Simulation summary

HSE predicts that a germanium atom occupying an antimony lattice site in tetragonal ordered AlSb$_{0.5}$As$_{0.5}$ (P$\bar{4}$m2, tetragonal) (an ordered alloy) (remark: not converged with the cell's size; not checked against measurements) has a ZPL energy for electron capture by the 0 charge state of 1.12 eV, a Franck-Condon shift d$_{FC}$ for capture of an electron by a center of charge 0 of 0.26 eV, an average phonon energy ⟨ħω⟩ for electron trapping at a defect of charge 0 of 37 meV, a lower-bound Huang-Rhys factor for capture of an electron by the defect with charge 0 of 7.2, a classical barrier for nonradiative electron capture in the 0 charge state of 0.69 eV and a photoluminescence peak energy for radiative recombination of a conduction-band electron with the defect in charge state 0 of 0.85 eV.